| crystal | functional | remark | log10(k1/s⁻¹), forward step, T = 200 °C | log10(k1/s⁻¹), forward step, T = 300 °C | log10(k1/s⁻¹), forward step, T = 400 °C | log10 of the reverse reaction rate per site in s⁻¹ at unit coverages and 300 °C | log10 of the reactive sticking coefficient at 300 °C |
|---|---|---|---|---|---|---|---|
| the reaction CH2CCH2* → CH2CCH* + H* on Ru(0001) | harmonic transition-state theory on rev-vdW-DF2 | this method missed its lab check on barriers | 9.6 | 10.2 | 10.7 | 4.9 | 0.0 |